DFT results

Ti6InGaSe (space group F-43m) by HSE06 → energy of mixing ΔE_mix (reference states: Ti₆Ga₂Se and Ti₆In₂Se, both in space group Fm3̄m) 5.684 meV/atom